Q: What does r2SCAN give for hexagonal LaCo3Ga2(10-10) (P6/mmm) (top layer half a plane of Co, then LaCoGa2)?
A: The work function is 3.8 eV.

Q: What does r2SCAN give for monoclinic La2AuP2O(001) (C2/m) (top layer O, then La)?
A: The work function is 2.6 eV.

Task: estimate the r2SCAN result for rhombohedral Mo3S3I(10-11) (R-3) (top layer S, then I).
Answer: work function 5.1 eV

Task: estimate the r2SCAN result for the (100) surface of V3Co (Pm-3n) (ending in half a plane of V over V2Co).
Answer: work function 4.3 eV

Q: What does r2SCAN give for monoclinic Cr4As3(100) (Cm) (top layer Cr, then As, Cr and As)?
A: The work function is 4.1 eV.

Task: estimate the r2SCAN result for orthorhombic Zr3AsN(100) (Cmcm) (top layer Zr3AsN, then Zr3AsN).
Answer: work function 3.2 eV

Task: estimate the r2SCAN result for tetragonal YCr2Si2(103) (I4/mmm) (top layer Cr, then Si).
Answer: work function 3.9 eV

Task: estimate the r2SCAN result for hexagonal LuCo3B2(10-10) (P6/mmm) (top layer LuCo, then B).
Answer: work function 4.2 eV

Q: What does r2SCAN give for monoclinic Zr4Co3Rh(100) (Pm) (top layer Zr, then Rh)?
A: The work function is 3.9 eV.

Task: estimate the r2SCAN result for cubic RuSeS(111) (P213) (top layer 3 Se, then S).
Answer: work function 5.6 eV

Q: What does r2SCAN give for tetragonal CeRu2Si2(103) (I4/mmm) (top layer Ru, then Si)?
A: The work function is 3.9 eV.

Task: estimate the r2SCAN result for the (111) surface of TiNiCuIn (F-43m) (ending in half a plane of Cu over In).
Answer: work function 3.9 eV